DFT results

AlBP2 (Pmn21, #31), +2.25% axial strain in the [100] direction by GGA-PBEsol -> ΔE vs. the undeformed cell 4.664 meV per atom, longitudinal stress in uniaxial tension (+) or compression (−) 4.241 GPa
LiFeF4 (Cmmm), +1.6% uniaxial strain along [100], other dimensions held by r2SCAN+rVV10 -> calculated energy band gap 2.1 eV
tristrontium aluminate (Sr3Al2O6) (I4/mmm, #139), +0.8% (001) biaxial strain by GGA-PBEsol -> calculated energy band gap 2.0 eV [measured: unstrained Sr3Al2O6 (Pa-3): band gap 6.3 eV]
TiCr2 (Fd-3m, #227), +1.5% (001) biaxial strain by r²SCAN -> minimum optical phonon frequency ω_min at the Γ point (imaginary modes negative) 227.6 1/cm
W2Co (Cmmm, #65) by r²SCAN -> volumetric mass density 16.87 g cm⁻³, average nearest-neighbor distance 2.575 Å, lattice parameter along the a axis 3.908 Å, b 11.86 Å, unit-cell parameter c 3.626 Å, mean bond length between the Co site and its 8 nearest neighbours 2.620 Å
K2TeBr4I2 (I4/m, #87) by r²SCAN (remark: without LO-TO splitting) -> top zone-centre optical mode 176 1/cm
Na2SrPbI6 (R3, #146) by PET-OMat-S (machine-learned potential) -> minimum optical phonon frequency ω_min at the Γ point (imaginary modes negative) 32.61 1/cm
Rb2SiCl6 (Fm-3m, #225) by GGA-PBEsol -> εs 6